## VMo7Ge4Si12 [P4/mmm], interstitial H
r²SCAN results
binding energy of one added H atom: -0.78 eV
volume that one added H atom takes up: 2.9 Å³
change of the cell's net moment with one H atom added: 0.00 μB

## cubic LaNi4Cd [No. 216], H in an interstitial position (H_i)
r²SCAN results
binding energy of one added H atom: 0.47 eV
volume that one added H atom takes up: 3.7 Å³
change of the cell's net moment with one H atom added: -0.67 μB

## tetragonal B2AsP [No. 122], H in an interstitial position (H_i)
r2SCAN+rVV10 results
binding energy of one added H atom: -2.41 eV
volume that one added H atom takes up: 8.0 Å³

## tetragonal Sc5BiSb4 [No. 87], H in an interstitial position (H_i)
r2SCAN+rVV10 results
binding energy of one added H atom: -1.00 eV
volume that one added H atom takes up: 2.3 Å³
change of the cell's net moment with one H atom added: 0.00 μB

## monoclinic LiAl3SiB2O10 [No. 4], H in an interstitial position (H_i)
r²SCAN results
binding energy of one added H atom: -3.95 eV
volume that one added H atom takes up: 3.4 Å³
change of the cell's net moment with one H atom added: 1 μB

## HfZrN2 [I41/amd], interstitial H
r²SCAN results
binding energy of one added H atom: -1.43 eV
volume that one added H atom takes up: 3.1 Å³
change of the cell's net moment with one H atom added: 0.00 μB

## cubic Sc3SbTe3 [No. 221], H in an interstitial position (H_i)
r2SCAN+rVV10 results
binding energy of one added H atom: -0.41 eV
volume that one added H atom takes up: 4.3 Å³
change of the cell's net moment with one H atom added: 0.00 μB

## Nd6ScMg22 [R3m], interstitial H
r²SCAN results
remark: 4f moments left out
binding energy of one added H atom: 1.21 eV
volume that one added H atom takes up: 0.5 Å³
change of the cell's net moment with one H atom added: 0.77 μB

## monoclinic Ru3Ir2ZnSi4 [No. 12], H in an interstitial position (H_i)
r²SCAN results
remark: in a cell of 20 atoms
binding energy of one added H atom: -1.53 eV
volume that one added H atom takes up: 6.5 Å³

## MgCuAs [F-43m], interstitial H
r²SCAN results
binding energy of one added H atom: -1.57 eV
volume that one added H atom takes up: 9.5 Å³
change of the cell's net moment with one H atom added: 0.00 μB

## cubic FeSi64 [No. 215], H in an interstitial position (H_i)
r²SCAN results
binding energy of one added H atom: -0.97 eV
volume that one added H atom takes up: 7.0 Å³
change of the cell's net moment with one H atom added: 1 μB

## rhombohedral MgIn2N2 [No. 166], H in an interstitial position (H_i)
r²SCAN results
remark: may include the filling of a band
binding energy of one added H atom: -0.87 eV